Formula, Space group, Case, Method, Remark, Result
Fm-3m Al(100) on P-42m AgIn5Se8(001), -, -, r2SCAN+rVV10, this method failed a lab check: work of separation, interfacial work of separation 0.592 J m-2
"F-43m InAs(110) on P3121 Te(10-10), fit 2", -, -, r2SCAN+rVV10 with HSE06 band edges, -, valence band discontinuity ΔEv (positive if higher in InAs) -0.619 eV; conduction band discontinuity ΔEc (positive if higher in InAs) -0.740 eV
MoSe₂(0001)/Ba₃V₂O₈(0001) interface, -, -, r2SCAN+rVV10 with HSE06 band edges, -, valence band discontinuity ΔEv (positive if higher in MoSe₂) 0.486 eV; conduction band discontinuity ΔEc (positive if higher in MoSe₂) -3.45 eV
Zr₂AlB₂, P6̄m2, -, r²SCAN, -, shear modulus of elasticity 116 GPa; modulus of elasticity 277 GPa
"Sb(0001) on top of MgI₂(0001), coincidence cell 2", -, -, r2SCAN+rVV10, this method failed a lab check: work of separation, interfacial work of separation 0.185 J m-2
Pt(100) on top of La₂O₂Se(011̄1), -, -, r2SCAN+rVV10, -, minimum distance across the interface d_min 2.10 angstrom; dipole potential step across the interface 1.92 eV
P42/mnm TiO2(110) on I-42d CdGeAs2(101), -, -, r2SCAN+rVV10 with HSE06 band edges, -, valence band discontinuity ΔEv (positive if higher in TiO₂) -2.80 eV; conduction band discontinuity ΔEc (positive if higher in TiO₂) 0.116 eV
CdIn₂GeN₄, I4̄2m, -, r²SCAN, -, density ρ 6.83 g cm⁻³; energy above the lowest-energy combination of other phases 16 meV atom⁻¹; E_coh per atom 3.70 eV atom⁻¹
rhombohedral Ga₂O₃(0001) on top of SeO₂(100), -, -, r2SCAN+rVV10, -, interfacial work of separation 0.438 J m-2; minimum distance across the interface d_min 1.99 angstrom; dipole potential step across the interface 1.44 eV
CaHfO3, R-3, start: r²SCAN, GW (G0W0@r2SCAN), -, calculated band gap Eg 7.35 eV
PtSn/a-ZrO₂ interface, -, -, r²SCAN, a learned potential made the glass, work function of the separated electrode 4.41 eV; unrelaxed interfacial separation energy per unit area 0.540 J m-2
P4/nmm PbClF(001) on Cmcm SnSe(010), -, -, r2SCAN+rVV10 with HSE06 band edges, -, valence band discontinuity ΔEv (positive if higher in PbClF) -3.75 eV; conduction band discontinuity ΔEc (positive if higher in PbClF) 0.0453 eV
P42/nmc HfO2(100) on R3m BaTiO3(11-20), -, -, r2SCAN+rVV10 with HSE06 band edges, -, valence band discontinuity ΔEv (positive if higher in HfO₂) -0.552 eV; conduction band discontinuity ΔEc (positive if higher in HfO₂) 2.09 eV
"AlAsSb (Sb content 75%)–In₀.₂₅Al₀.₇₅As₀.₄₃₇₅Sb₀.₅₆₂₅ heterointerface, coherently strained to (001)-oriented InP", -, -, HSE06+SOC, -, conduction band discontinuity ΔEc (positive if higher in In₀.₂₅Al₀.₇₅As₀.₄₃₇₅Sb₀.₅₆₂₅) 0.0774 eV; valence band discontinuity ΔEv (positive if higher in AlAs₀.₂₅Sb₀.₇₅) 0.0103 eV; calculated Eg(AlAs₀.₂₅Sb₀.₇₅) 1.26 eV; calculated Eg(In₀.₂₅Al₀.₇₅As₀.₄₃₇₅Sb₀.₅₆₂₅) 1.35 eV
Na(111) on top of NiTiO₃(0001), -, -, r2SCAN+rVV10, -, minimum distance across the interface d_min 2.22 angstrom
ErSb in contact with BP(001), -, -, r²SCAN, -, interface energy 1.04 J m-2
"In₀.₁₂₅Al₀.₇₅Ga₀.₁₂₅N–AlN heterointerface, coherently strained to (0001)-oriented Al₀.₂₅Ga₀.₇₅N", -, -, HSE06+SOC, -, conduction band discontinuity ΔEc (positive if higher in AlN) 0.913 eV; calculated Eg(In₀.₁₂₅Al₀.₇₅Ga₀.₁₂₅N) 4.11 eV; calculated Eg(AlN) 5.22 eV
I41/amd HfSiO4(100) on P-3m1 Pd3P2S8(0001), -, -, r2SCAN+rVV10, -, interfacial work of separation 0.162 J m-2; minimum distance across the interface d_min 2.82 angstrom; dipole potential step across the interface 1.04 eV
"RbI(100)/Cs₂O(101̄4) interface, coincidence cell 3", -, -, r2SCAN+rVV10 with HSE06 band edges, -, valence band discontinuity ΔEv (positive if higher in RbI) -2.53 eV; conduction band discontinuity ΔEc (positive if higher in RbI) -0.192 eV
Pd₃S(001) on top of ZnSiN₂(010), -, -, r2SCAN+rVV10, -, minimum distance across the interface d_min 2.15 angstrom; dipole potential step across the interface -0.513 eV
"In₀.₁₈₇₅Ga₀.₈₁₂₅As₀.₆₈₇₅Sb₀.₃₁₂₅–In₀.₁₈₇₅Al₀.₈₁₂₅As₀.₇₅Sb₀.₂₅ heterointerface, coherently strained to (001)-oriented InP", -, -, HSE06+SOC, -, conduction band discontinuity ΔEc (positive if higher in In₀.₁₈₇₅Al₀.₈₁₂₅As₀.₇₅Sb₀.₂₅) 0.646 eV; valence band discontinuity ΔEv (positive if higher in In₀.₁₈₇₅Ga₀.₈₁₂₅As₀.₆₈₇₅Sb₀.₃₁₂₅) 0.416 eV; calculated Eg(In₀.₁₈₇₅Ga₀.₈₁₂₅As₀.₆₈₇₅Sb₀.₃₁₂₅) 0.569 eV; calculated Eg(In₀.₁₈₇₅Al₀.₈₁₂₅As₀.₇₅Sb₀.₂₅) 1.63 eV
"Rb₂PbCl₆(110)/Cs₂SnCl₆(110) interface, coincidence cell 2", -, -, r2SCAN+rVV10 with HSE06 band edges, -, valence band discontinuity ΔEv (positive if higher in Rb₂PbCl₆) 0.0240 eV; conduction band discontinuity ΔEc (positive if higher in Rb₂PbCl₆) -1.62 eV
Ca3CdZrTi3O12, P2, -, r²SCAN, -, total magnetic moment per atom 0.00 Bohr magnetons per atom
TaSi₂ in contact with CdSe(0001), -, -, r2SCAN with HSE06 band edges, this method failed a lab check: a barrier's change between two contacts on one III–V crystal; this method failed a lab check: a barrier's change between two nitrides or other such compounds on Si or Ge, Schottky barrier Φn -0.218 eV; Schottky barrier Φp 1.63 eV
"Y₂C(0001) on top of LaSb(100), coincidence cell 2", -, -, r2SCAN+rVV10, -, interfacial work of separation 1.61 J m-2; minimum distance across the interface d_min 3.19 angstrom; contact potential difference Φ(Y₂C) − Φ(LaSb) -0.00821 eV
WS₂(0001) on top of AlInN₂(010) [wurtzite (10-10)], -, -, r2SCAN+rVV10, -, interfacial work of separation 0.649 J m-2; minimum distance across the interface d_min 2.83 angstrom; dipole potential step across the interface -0.321 eV
Pmmn Cu3Al(100) on P-3m1 MgBr2(0001), -, -, r2SCAN+rVV10, -, minimum distance across the interface d_min 3.52 angstrom; dipole potential step across the interface 0.434 eV
Pt(100) on top of perovskite CaSnO₃(010), -, -, r2SCAN+rVV10, this method failed a lab check: work of separation, interfacial work of separation 2.05 J m-2
AlSb(110) on top of rhombohedral GeTe(112̄0), -, -, r2SCAN+rVV10, -, interfacial work of separation 0.982 J m-2; minimum distance across the interface d_min 2.67 angstrom; dipole potential step across the interface -0.0631 eV
MoSi₂(110) on top of Ti₂GaC(0001), -, -, r2SCAN+rVV10, -, interfacial work of separation 4.89 J m-2; minimum distance across the interface d_min 2.49 angstrom; contact potential difference Φ(MoSi₂) − Φ(Ti₂GaC) -0.639 eV
KF(100)/Si₃Ge(110) [diamond structure (100)] interface, -, -, r2SCAN+rVV10 with HSE06 band edges, -, valence band discontinuity ΔEv (positive if higher in KF) -6.60 eV; conduction band discontinuity ΔEc (positive if higher in KF) 0.977 eV
BaF₂(110)/MgB₇(011) interface, -, -, r2SCAN+rVV10 with HSE06 band edges, -, valence band discontinuity ΔEv (positive if higher in BaF₂) -4.02 eV; conduction band discontinuity ΔEc (positive if higher in BaF₂) 2.66 eV